Computed values

Calculations on a freestanding sheet of As$_2$Se$_3$ (arsenic selenide) (No. 164) (1 layer) with HISS yield a CBM effective mass of 0.11 m0. With rVV10, we obtain for Mo5 S7 Se1 Te2 (No. 8) a CBM effective mass of 0.72 m0.